Calculated properties

An O atom (bonded to 2 In, 1 Ga and 1 Zn; 2.88 Å from the defect) at an O vacancy with one H 2.3 Å away (charge -1; as H on metal; the missing O was bonded to 2 In and 2 Ga; the metals nearest to the vacant site are In at 1.8 Å, Ga at 2.2 Å, In at 2.4 Å, Ga at 2.4 Å and In at 2.8 Å) in amorphous In-Ga-Zn oxide (In:Ga:Zn = 3:2:1) was studied in HSE06 on r2SCAN geometries (remark: such values missed their lab check; a learned potential made the glass; metals trap two of the electrons, and in HSE06 such forms are almost never as stable as charge +1), where its quadrupole coupling C_Q of ¹⁷O equals 2.78 MHz.
An O atom (bonded to 2 In and 1 Zn; 2.91 Å from the defect) at an O vacancy holding two H (charge 0; as two H on metals; the missing O was bonded to 2 In, 1 Ga and 1 Zn; nearest metals Zn at 2.1 Å, Ga at 2.1 Å, In at 2.2 Å, In at 2.3 Å and In at 3.4 Å) in amorphous In-Ga-Zn oxide (In:Ga:Zn = 5:1:3) was studied in r²SCAN (remark: such values missed their lab check; a learned potential made the glass), where its quadrupole coupling C_Q of ¹⁷O equals 4.90 MHz and its field-gradient asymmetry η equals 0.61.